First-principles data

crystal  system  theory  remark  result
breakup of surface-bound CCHC into adsorbed CHC and a C adatom on the (211) face of rhodium already carrying 19.7 oxygen atoms per square nanometer  simulation cell of 1.07 nm² in the surface plane  harmonic transition-state theory on RPBE//rev-vdW-DF2  the surface itself rearranges; the layer rearranges into a higher form than its reference, and a lower one may exist; may include a further rebuilding of the surface  log10 of the forward rate constant in s⁻¹ (200 °C) -8.3; log10 of the forward rate constant in s⁻¹ (300 °C) -4.4; log10 of the forward rate constant in s⁻¹ (400 °C) -1.6
reaction Ru(C6H6)(chd)* → Ru(cyclo[CH2CHCHCHCHCH])(C6H6)* + H* on Al-terminated RuAl(100) precovered with 1.9 CH3CH(CH2)CH3 per nm²  1.61 nm² cell, chd: 1,3-cyclohexadiene  harmonic transition-state theory on rev-vdW-DF2  this method missed its lab check on clean surfaces' barriers; may be too fast, as any rise to the separated fragments isn't counted  log10 of the forward rate constant in s⁻¹ (200 °C) 2.5; log10 of the forward rate constant in s⁻¹ (300 °C) 4.4; log10 of the forward rate constant in s⁻¹ (400 °C) 5.7; log10 of the reaction probability per collision from the gas (300 °C, if the layer doesn't block it) -6.9
the reaction SiH3CH3* → CH3* + SiH3* on Si-terminated TaSi2(10-12) precovered with 7.9 CH3 per nm²  1.53 nm² cell  harmonic transition-state theory on rev-vdW-DF2  this method missed its lab check on clean surfaces' barriers; the surface itself rearranges; the layer rearranges into a lower form than its reference; an adsorbed state may be short-lived; the layer has a lower arrangement that the search missed; the barrier may be too high, as the path starts above the reactants' lowest state; counts from the reactant's rearranged layer; the top may be too high, as its layer is in a higher form than the reactant's; further bonds break past the saddle  log10 of the forward rate constant in s⁻¹ (200 °C) -10.2; log10 of the forward rate constant in s⁻¹ (300 °C) -6.2; log10 of the forward rate constant in s⁻¹ (400 °C) -3.4
the reaction Ir(MeCp)* → Ir(cyclo[C(CH2)CHCHCHCH])* + H* on Ir(100)  -  harmonic transition-state theory on optB88-vdW//rev-vdW-DF2  the same calculation in rev-vdW-DF2 missed its lab check on barriers; the barrier may be too low, as DFT didn't follow the whole path  log10 of the forward rate constant in s⁻¹ (200 °C) 4.9; log10 of the forward rate constant in s⁻¹ (300 °C) 6.0; log10 of the forward rate constant in s⁻¹ (400 °C) 6.8
the reaction N2H4* → 2 NH2* on Ru(0001) precovered with 2.9 tmm per nm²  1.02 nm² cell, tmm: trimethylenemethane  harmonic transition-state theory on optB88-vdW//rev-vdW-DF2  the same calculation in rev-vdW-DF2 missed its lab check on clean surfaces' barriers  log10 of the forward rate constant in s⁻¹ (200 °C) 10.5; log10 of the forward rate constant in s⁻¹ (300 °C) 11.0; log10 of the forward rate constant in s⁻¹ (400 °C) 11.3; log10 of the backward rate constant in s⁻¹ (300 °C, per site at unit coverages) -6.3
SiF$_2$CH$_3$* → SiFCH$_3$* + F* on Co/Si-terminated CoSi$_2$(110)  -  harmonic transition-state theory on r2SCAN+rVV10//rev-vdW-DF2  the same calculation in rev-vdW-DF2 missed its lab check on barriers  log10 of the forward rate constant in s⁻¹ (200 °C) 8.3; log10 of the forward rate constant in s⁻¹ (300 °C) 9.1; log10 of the forward rate constant in s⁻¹ (400 °C) 9.7; log10 of the backward rate constant in s⁻¹ (300 °C, per site at unit coverages) 11.0
CF$_2$C(O)CC(CF$_3$)O* → CF$_2$C(O)CC(CF$_2$)O* + F* on η2-CuAl(001) (Al/Cu-terminated, axis convention b < c < a)  -  harmonic transition-state theory on RPBE//rev-vdW-DF2  -  log10 of the forward rate constant in s⁻¹ (200 °C) 5.9; log10 of the forward rate constant in s⁻¹ (300 °C) 7.1; log10 of the forward rate constant in s⁻¹ (400 °C) 7.9; log10 of the backward rate constant in s⁻¹ (300 °C, per site at unit coverages) -4.6
dissociation of adsorbed Mo(NH$_2$)(CO)$_4$ into adsorbed Mo(NH)(CO)$_4$ and H on Mo/N-terminated β-Mo$_2$N(001)  -  harmonic transition-state theory on rev-vdW-DF2  this method missed its lab check on barriers; a ligand is bound by another atom than usual; the barrier may be far too high, as the path may not begin at the reactant's lowest pose  log10 of the forward rate constant in s⁻¹ (200 °C) -0.7; log10 of the forward rate constant in s⁻¹ (300 °C) 1.8; log10 of the forward rate constant in s⁻¹ (400 °C) 3.6
SiH$_2$Cl$_2$* → SiHCl$_2$* + H* on F-precovered, Si-terminated NbSi$_2$(10$\bar{1}$2) (16.3 F/nm²)  simulation cell of 1.53 nm² in the surface plane  harmonic transition-state theory on optB88-vdW//rev-vdW-DF2  the same calculation in rev-vdW-DF2 missed its lab check on clean surfaces' barriers; the surface itself rearranges; the layer rearranges into a lower form than its reference; it may split as it lands; the layer has a lower arrangement that the search missed; counts from the reactant's rearranged layer; may include a further rebuilding of the surface; no saddle, and the path may rise further  log10 of the forward rate constant in s⁻¹ (200 °C) -1.2; log10 of the forward rate constant in s⁻¹ (300 °C) 1.3; log10 of the forward rate constant in s⁻¹ (400 °C) 3.0
MoBr$_4$(ads) → MoBr$_3$(ads) + Br(ads) on tetragonal MoSi$_2$(112) (Si termination, Br precoverage 6.5 nm⁻²)  simulation cell of 1.24 nm² in the surface plane  harmonic transition-state theory on r2SCAN+rVV10//rev-vdW-DF2  the same calculation in rev-vdW-DF2 missed its lab check on clean surfaces' barriers; the surface itself rearranges; the layer has a lower arrangement that the search missed; the saddle has no imaginary mode on a rigid slab; the layer rearranges into a higher form than its reference, and a lower one may exist; getting through the layer probably has a higher barrier; may be too fast, as any rise to the separated fragments isn't counted  log10 of the forward rate constant in s⁻¹ (200 °C) -11.3; log10 of the forward rate constant in s⁻¹ (300 °C) -7.5; log10 of the forward rate constant in s⁻¹ (400 °C) -4.9
decomposition of HCHO* into CH$_2$* and O* over Si/Ti-terminated TiSi$_2$(131) in the C54 phase (lattice constants ordered a < b < c)  -  harmonic transition-state theory on RPBE//rev-vdW-DF2  -  log10 of the forward rate constant in s⁻¹ (200 °C) 4.5; log10 of the forward rate constant in s⁻¹ (300 °C) 6.0; log10 of the forward rate constant in s⁻¹ (400 °C) 7.0; log10 of the backward rate constant in s⁻¹ (300 °C, per site at unit coverages) -6.5; log10 of the reaction probability per collision from the gas (300 °C) 0.0
reaction HfH(NH2)(Cp)* → HfH(NH2)* + (Cp)* on Hf/N-terminated HfN(100)  -  harmonic transition-state theory on optB88-vdW//rev-vdW-DF2  the same calculation in rev-vdW-DF2 missed its lab check on barriers; a much lower path may exist; DFT didn't follow the whole path  log10 of the forward rate constant in s⁻¹ (200 °C) -1.6; log10 of the forward rate constant in s⁻¹ (300 °C) 0.9; log10 of the forward rate constant in s⁻¹ (400 °C) 2.8; log10 of the backward rate constant in s⁻¹ (300 °C, per site at unit coverages) 6.9
the reaction Cu(P(CH3)3)(acac)* → Cu(acac)* + P(CH3)3* on Al-terminated θ-CuAl2(001) precovered with 2.7 CH3CH(CH2)CH3 per nm²  1.83 nm² cell, acac: acetylacetonate  harmonic transition-state theory on r2SCAN+rVV10//rev-vdW-DF2  the same calculation in rev-vdW-DF2 missed its lab check on clean surfaces' barriers; the surface itself rearranges; a bond is so stretched that an adsorbate may be little more than its pieces; the layer rearranges into a higher form than its reference, and a lower one may exist; an adsorbed state may be short-lived; it may split as it lands; the saddle has no imaginary mode on a rigid slab; the search may have missed a lower arrangement of the layer; may be too fast, as any rise to the separated fragments isn't counted; further bonds break past the saddle  log10 of the forward rate constant in s⁻¹ (200 °C) 1.1; log10 of the forward rate constant in s⁻¹ (300 °C) 3.1; log10 of the forward rate constant in s⁻¹ (400 °C) 4.4
reaction ZrCpCl2* → ZrCl2* + (Cp)* on Al-terminated D023-ZrAl3(110)  -  harmonic transition-state theory on r2SCAN+rVV10//rev-vdW-DF2  the same calculation in rev-vdW-DF2 missed its lab check on barriers; only an estimate, as no saddle converged  log10 of the forward rate constant in s⁻¹ (200 °C) -5.1; log10 of the forward rate constant in s⁻¹ (300 °C) -1.7; log10 of the forward rate constant in s⁻¹ (400 °C) 0.6; log10 of the backward rate constant in s⁻¹ (300 °C, per site at unit coverages) 4.6
reaction SiH3CH3* → CH3* + SiH3* on Co/Si-terminated CoSi(100) precovered with 3.2 Me-amd per nm²  1.56 nm² cell, Me-amd: N,N'-dimethylacetamidinate  harmonic transition-state theory on r2SCAN+rVV10//rev-vdW-DF2  the same calculation in rev-vdW-DF2 missed its lab check on clean surfaces' barriers; it may split as it lands; the layer has a lower arrangement that the search missed; the slab's lower magnetic state isn't used  log10 of the forward rate constant in s⁻¹ (200 °C) -1.6; log10 of the forward rate constant in s⁻¹ (300 °C) 0.9; log10 of the forward rate constant in s⁻¹ (400 °C) 2.7
the reaction PtF5* → PtF4* + F* on Pt(111)  -  harmonic transition-state theory on rev-vdW-DF2  this method missed its lab check on barriers  log10 of the forward rate constant in s⁻¹ (200 °C) 7.6; log10 of the forward rate constant in s⁻¹ (300 °C) 8.5; log10 of the forward rate constant in s⁻¹ (400 °C) 9.2; log10 of the backward rate constant in s⁻¹ (300 °C, per site at unit coverages) 3.8
the reaction Mo(acac)3* + H* → Mo(acac)2* + Hacac* on Mo(110) precovered with 9.1 H per nm²  1.75 nm² cell, Hacac: acetylacetone (enol), acac: acetylacetonate  harmonic transition-state theory on rev-vdW-DF2  this method missed its lab check on clean surfaces' barriers; the barrier may be too low, as DFT didn't follow the whole path; DFT didn't follow the whole path; may be too fast, as any rise to the separated fragments isn't counted  log10 of the forward rate constant in s⁻¹ (200 °C, per site at unit coverages) -16.6; log10 of the forward rate constant in s⁻¹ (300 °C, per site at unit coverages) -11.4; log10 of the forward rate constant in s⁻¹ (400 °C, per site at unit coverages) -7.7
Co(CO)$_3$(NO)* → Co(CO)$_2$(NO)* + CO* on the (110) face of CoAl, Al/Co-terminated, with 2.2 CH$_3$CH(CH$_2$)CH$_3$ nm⁻² preadsorbed  simulation cell of 0.91 nm² in the surface plane  harmonic transition-state theory on RPBE//rev-vdW-DF2  an adsorbed state may be short-lived; it may split as it lands; the saddle is mainly another motion than the bond's breaking; may be too fast, as any rise to the separated fragments isn't counted  log10 of the forward rate constant in s⁻¹ (200 °C) 12.9; log10 of the forward rate constant in s⁻¹ (300 °C) 12.9; log10 of the forward rate constant in s⁻¹ (400 °C) 12.9
SiHI$_2$* → SiI$_2$* + H* on the Si-terminated Mo$_5$Si$_3$(110) surface  -  harmonic transition-state theory on rev-vdW-DF2  this method missed its lab check on barriers  log10 of the forward rate constant in s⁻¹ (200 °C) 6.6; log10 of the forward rate constant in s⁻¹ (300 °C) 7.8; log10 of the forward rate constant in s⁻¹ (400 °C) 8.6; log10 of the backward rate constant in s⁻¹ (300 °C, per site at unit coverages) 5.9
dissociation of adsorbed SiH$_3$CH$_3$ into adsorbed CH$_3$ and SiH$_3$ on the Ru/Si-terminated (110) surface of CsCl-structured RuSi bearing 14.4 Si atoms per nm²  simulation cell of 0.97 nm² in the surface plane  harmonic transition-state theory on r2SCAN+rVV10//rev-vdW-DF2  the same calculation in rev-vdW-DF2 missed its lab check on clean surfaces' barriers  log10 of the forward rate constant in s⁻¹ (200 °C) -10.7; log10 of the forward rate constant in s⁻¹ (300 °C) -6.8; log10 of the forward rate constant in s⁻¹ (400 °C) -4.1; log10 of the reaction probability per collision from the gas (300 °C) -19.2